Calculated properties

BaSrHgAs2 in Cmc21 was studied in r2SCAN+rVV10 shifted to the HSE06 gap, where its index of refraction for a-polarized light (589 nm) equals 4.06, its nb(589 nm) equals 3.70 and its refractive index along the c axis at 589 nm equals 3.71.